Simulation summary

HSE06 on r2SCAN geometries gives the recoil ejection of H from the surface of rearranged form of amorphous HfO2 with F, then modified (added HF: 0.8 per nm²) (H knocked outward at 0° to the surface normal, starting 2.64 Å below the highest atom, 1 H-O bond to the substrate, 1.19 nm² supercell at 0 K) (remark: not checked against measurements; a learned potential made the glass) an energy required to fully detach neutral H without re-optimisation of any atomic positions of 5.52 eV.